compound	space group	case	expt.	method	theoretical minimum vertical band gap [eV]
Zn5SSe2Te2	R3m	-	-	M05	2.347
ZnO	F-43m	-1.6% biaxial strain in the (110) plane	unstrained ZnO (zinc blende, F-43m): band gap 3.27 eV	DFT-LDA	0.615
LiPbN	P6_3mc	-	-	DD-r2SCANH	2.062
NiAs-type barium oxide	P6_3/mmc	-	BaO (NaCl type, Fm-3m): smallest direct gap 3.98 eV (single crystal, 2 K, direct gap at X point)	GW (G₀W₀@HSE06)	4.177
YIn2GaN4	Pm	-	-	r2SCAN+SOC	1.070
CsRbS	P42/mmc	-	-	GW (G₀W₀@HSE06)	3.676
SnGeBi2Se5	R3m	-	-	LC-ωPBE	3.329
GaSBr	C2/m	-	-	BEEF-vdW	2.270